Simulation summary

When scandium titanium oxide (Sc2Ti2O7) (space group Fd-3m) is calculated with DFT (PBEsol) (remark: doubtful), the harmonic mean of the directional hole effective masses is 1.038 m₀.
When Pb2InTaO6 (space group P4/mmm) is calculated with DFT-LDA (remark: doubtful), the harmonic mean of the directional hole effective masses is 0.649 m₀.
We ran DFT (PBEsol) on HfZrTi2O8 (space group Pm) (remark: doubtful) and found that its harmonic mean of the directional hole effective masses is 2.696 m₀.
When yttrium scandium gallium nitride (Y2Sc2GaN5) (space group R3m) (on the lattice of Y2Sc2InN5) is calculated with DFT (PBEsol), the harmonic mean of the directional hole effective masses is 0.620 m₀.
When W3MoO12 (space group Pmm2) is calculated with DFT (PBEsol) (remark: doubtful), the harmonic mean of the directional hole effective masses is 1.638 m₀.
We ran DFT (PBEsol) on indium gallium aluminum oxide (InGa2AlO6) (space group Cm) (-1.6% biaxial strain in the (001) plane) (remark: doubtful) and found that its harmonic mean of the directional hole effective masses is 2.788 m₀.
When barium ditelluride (space group I4/mcm) (+2% biaxial strain in the (001) plane) is calculated with DFT (PBE), the harmonic mean of the directional hole effective masses is 0.404 m₀, the E_strain is 5.556 meV per atom and the mean in-plane normal stress in the tension-positive convention is 1.101 GPa.
When Al2CS (space group R3m) (-2.4% biaxial strain in the (0001) plane) is calculated with DFT (PBE) (remark: doubtful), the harmonic mean of the directional hole effective masses is 0.504 m₀.
When silicon dioxide (space group C2) is calculated with DFT (PBE) (remark: doubtful), the harmonic mean of the directional hole effective masses is 4.590 m₀.
When W4S5Se3 (space group P3m1) is calculated with PBE+D3(BJ), the harmonic mean of the directional hole effective masses is 0.919 m₀.
We ran DFT (PBEsol) on Cd4S3Se (space group Pm) and found that its harmonic mean of the directional hole effective masses is 0.266 m₀.
When Mo4SSe7 (space group Cm) (+0.8% uniaxial strain along [010]) is calculated with DFT-LDA, the harmonic mean of the directional hole effective masses is 0.828 m₀.